Simulation summary

1. Al1 Sn1 in P6₃/mmc: DFT-PBE (remark: without LO-TO splitting) highest zone-center phonon frequency 324 cm-1